Calculated properties

Ra₃Sc₂AmO₉ in P3̄m1 by DFT-r2SCAN → conduction-band effective mass parallel to the ab plane 7.9 m_e, me*[001] 6.5 m_e
SrAlSi in P6₃/mmc by DFT-r2SCAN → avg. Im ε_inter for λ from 800 to 2500 nm 8.0